r2SCAN+rVV10 predicts that TeOF2 (P21) has an energy of formation of -1.87 eV per atom.